Simulation summary

RuBeSi (I4mm), temperature: 300 by Boltzmann equation in r²SCAN → mean width of the phonons, as a share of their frequency, at 300 K by the Boltzmann equation in r2SCAN 0.69 %, share of the lattice thermal conductivity that is tunnelling between modes at 300 K by the Boltzmann equation in r2SCAN 0.23 %
Ra2HfSi2O8 (P4bm), temperature: 300 by Boltzmann equation in r²SCAN → mean width of the phonons, as a share of their frequency, at 300 K by the Boltzmann equation in r2SCAN 8.02 %
B6TeO12 (P6), temperature: 300 by Boltzmann equation in r²SCAN → mean width of the phonons, as a share of their frequency, at 300 K by the Boltzmann equation in r2SCAN 0.55 %, share of the lattice thermal conductivity that is tunnelling between modes at 300 K by the Boltzmann equation in r2SCAN 3.20 %
K2CuVSe2S2 (Fdd2), temperature: 300 by Boltzmann equation in r²SCAN → mean width of the phonons, as a share of their frequency, at 300 K by the Boltzmann equation in r2SCAN 6.13 %, share of the lattice thermal conductivity that is tunnelling between modes at 300 K by the Boltzmann equation in r2SCAN 27.50 %